Computed values

With r²SCAN+rVV10, we obtain for a gain peak (mostly the bend of CH bonded to two C) in the infrared difference spectrum (after less before, reacting groups only, field normal to the surface, 20 cm-1 line width) of the step O-H* + SiPh(OMe)3 → O-SiPh(OMe)2* + MeOH on amorphous SiO2 with 4.1 OH per nm² (1.5 nm² cell) (remark: not checked against measurements; one small patch, and a learned potential made the glass; the product may have lower forms) an IR intensity gained per cell (single-line equivalent at equal height) of 1.6 km/mol.
With r²SCAN+rVV10, we obtain for a gain peak (mostly the Si-H stretch of SiH bonded to three Si) in the infrared difference spectrum (after less before, reacting groups only, field normal to the surface, 20 cm-1 line width) of the step BH3(g) → BH2* + H* (at the two atoms of one dimer (bare Si and bare Si)) on clean, 2×1-reconstructed (001) face of silicon (simulation cell of 2.4 nm²) (remark: not checked against measurements; this method's intensities are noisy on Si and Ge, and weak ones by twofold or more; the product may have lower forms) an IR intensity gained per cell (single-line equivalent at equal height) of 6.7 km/mol.